DFT results

We ran PBE+D3(BJ) on a sheet of ordered AlSe₀.₅S₀.₅ (P6₃mc, #186) (3 ML) and found that its computed band gap Eg is 1.50 eV.
We ran HSEsol on alpha-cristobalite silica and found that its computed band gap Eg is 7.56 eV. As measured, SiO2 (amorphous, fused silica) has a band gap of 9.0 eV (298 K).